Simulation summary

According to r²SCAN + T-matrix, Ta$_\text{C}$ in 4H-SiC (4H structure, tantalum off-center at the quasicubic carbon site, in the +1 charge state) (remark: not checked against measurements; the defect's scattering is probably a little low; a charged defect's resonance can depend on the cell's size) has a lowest resonant phonon-scattering frequency (sharp or broad, from the scattering phase shifts) of 3.4 THz.